First-principles data

Sn5GeN8 [Pm] by PET-OMAD-S (machine-learned potential) (remark: doubtful: the cell and its end members may not have kept one structure) => enthalpy of mixing ΔH_mix from the P63/m end members Sn3N4 and Ge3N4 26.36 meV per atom